HSE06 at r2SCAN's lattice predicts that the (B(Ga) + Ca(Ga)) complex in wurtzite gallium nitride (charge 0, Cs symmetry, local vibrational mode: the 3rd highest of 9, mostly of atoms other than the defect's B) has a harmonic frequency of 848 1/cm. rev-vdW-DF2 predicts that the band of the O-H stretch of OH bonded to Ga and Si (one mode per cell) at the reacting site after the step O-SiH2(NHtBu)* + H2O → O-SiH2(OH)* + tBuNH2 (earlier: SiH2(NHtBu)2 binds at O-H and loses NHtBu as tBuNH2) on a-InGaZnO4 (6.9 OH/nm²) (supercell cross-section 1.2 nm²) (remark: such values missed their lab check in r2SCAN+rVV10; one small patch, and a learned potential made the glass; the product may have lower forms) has a harmonic vibrational frequency of 3561 1/cm. r2SCAN gives the (Mo(In) + N(O)) complex in bixbyite indium oxide (charge +1, C1 symmetry, local vibrational mode: the highest of 2, mainly a stretch of Mo-N) (remark: its lab check passed, but had no case like this) a harmonic frequency of 867 1/cm and a harmonic wavenumber after ¹⁴N → ¹⁵N isotopic substitution at the defect N atom of 843 1/cm. r2SCAN+rVV10 gives the band of the Hf-Cl stretch of Cl bonded to Hf (2 modes per cell) at the reacting site after the step HfCl4 → HfCl3* + Cl* on bare Pt(111) (1.1 nm² cell) (remark: such values missed their lab check in r2SCAN+rVV10; the product may have lower forms) an ω_harm (intensity-weighted mean) of 361 1/cm. PBEsol at r2SCAN's lattice gives the (C(Al) + Mg(Al)) complex in alpha-alumina (charge -1, C1 symmetry, local vibrational mode: the highest of 2, mainly a stretch of O-C) (remark: its lab check passed, but had no case like this) a harmonic frequency of 1140 1/cm. r2SCAN+rVV10 gives the band of the antisymmetric C-H stretch of CH3 bonded to Ge (2 modes per cell) at the reacting site after the step GeH3CH3(g) → GeH2CH3* + H* (at the two atoms of one dimer (bare Si and bare Si)) on (2×1) reconstruction of clean Si(001) (supercell cross-section 2.4 nm²) (remark: the product may have lower forms) an ω_harm (intensity-weighted mean) of 3123 1/cm, a Morse-estimated fundamental ν01 of 2995 1/cm and a harmonic frequency ω of the deuterated analog (D for H) of 2313 1/cm. rev-vdW-DF2 predicts that the band of the up-and-down vibration of H bonded to three Mo (mixed with the in-plane vibration of H bonded to three Mo; one mode per cell) at the reacting site before the step Et* + H* → C2H6 (earlier: C2H6 dissociates at a bond to H) on bare Mo(110) surface (supercell cross-section 1.1 nm²) (remark: such values missed their lab check in r2SCAN+rVV10) has a harmonic vibrational frequency of 1124 1/cm. PBEsol predicts that the band of the antisymmetric Ru-C stretch of CH bonded to two C and Ru (mixed with the skeletal bend at CH bonded to two C and Ru; one mode per cell) at the reacting site before the step O-Ru(C5H5)* + H2O → O-Ru(OH)* + CpH (earlier: RuCp2 binds at O-H and loses Cp as CpH) on α-cristobalite SiO2(101) slab bearing 4.9 single silanols (≡Si-OH) per square nanometer of surface (supercell cross-section 1.6 nm²) (remark: such values missed their lab check in r2SCAN+rVV10) has a harmonic vibrational frequency of 482 1/cm. PBEsol predicts that the band of the rock of CH3 bonded to In (the higher in wavenumber of 2 such; one mode per cell) at the reacting site after the step InMe3 → InMe2* + Me* on bare Ru(0001) surface (supercell cross-section 1.0 nm²) (remark: such values missed their lab check in r2SCAN+rVV10; the product may have lower forms) has a harmonic vibrational frequency of 703 1/cm. PBEsol at r2SCAN's lattice gives F(Te) in zinc-blende cadmium telluride (space group F-43m) (charge -1, C2v symmetry, local vibrational mode: the highest of 2, an asymmetric Cd-F-Cd stretch) a harmonic mode frequency ω (64-site supercell, Brillouin zone sampled at one point) of 314 1/cm. r2SCAN gives the (Si(C) + Si(C)) complex in 4H-silicon carbide (4H polytype, charge 0, Cs symmetry, local vibrational mode: the 2nd highest of 5, mainly a stretch of Si-Si, in a phonon gap) (remark: its lab check passed, but had no case like this) a harmonic frequency of 682 1/cm, a harmonic vibrational frequency with silicon-30 substituted for the defect's silicon-28 atom of 675 1/cm and an ω_harm (one nearby Si as ³⁰Si instead of ²⁸Si) of 672 1/cm. rev-vdW-DF2 gives the band of the C-C stretch of CH3 bonded to C (mixed with the rock of CH3 bonded to C; the 3rd highest in wavenumber of 3 such; one mode per cell) at the reacting site after the step O-H* + Hf(NEtMe)4 → O-Hf(NEtMe)3* + HNEtMe on Ge(100)-(2×1) with 0.5 ML OH and 0.5 ML H (one of each on every dimer, OH all on one side of the row) (supercell cross-section 1.3 nm²) (remark: the product may have lower forms) a harmonic vibrational frequency of 880 1/cm. PBEsol gives the band of the antisymmetric deformation of CH3 bonded to Al and Rh (the lower in wavenumber of 2 such; one mode per cell) at the reacting site before the step Cl* + AlMe2* → AlMe2Cl (earlier: AlMe2Cl monomer dissociates at its bond to Cl) on bare Rh(111) surface (supercell cross-section 1.0 nm²) (remark: such values missed their lab check in r2SCAN+rVV10) a harmonic vibrational frequency of 1328 1/cm. rev-vdW-DF2 predicts that the band of the Si-Cl stretch of Cl bonded to Si (one mode per cell) at the reacting site before the step Cl* + H* → HCl(g) (at neighbouring atoms of two dimers in one row (Si-Cl and Si-H)) on otherwise clean Si0.75Ge0.25(001)-2×1 (supercell cross-section 2.4 nm²) has a harmonic vibrational frequency of 478 1/cm. RPBE at r2SCAN's lattice predicts that Ga on Mg's site next to interstitial H in MgO (space group Fm-3m) (charge -2, C3v symmetry, local vibrational mode: the highest of 2) has a harmonic mode frequency ω (78-site supercell, Brillouin zone sampled at one point) of 1667 1/cm. r2SCAN gives the (Mg(Al) + N(O)) complex in rhombohedral perovskite lanthanum aluminate (charge +4, C1 symmetry, local vibrational mode: the 2nd highest of 4 found about its light atoms, mainly a stretch of O-N) (remark: its lab check passed, but had no case like this) a harmonic frequency of 1106 1/cm, a harmonic wavenumber after ¹⁴N → ¹⁵N isotopic substitution at the defect N atom of 1085 1/cm and a harmonic LVM frequency with one ¹⁶O located 1.30 Å from the defect N replaced by ¹⁸O of 1084 1/cm.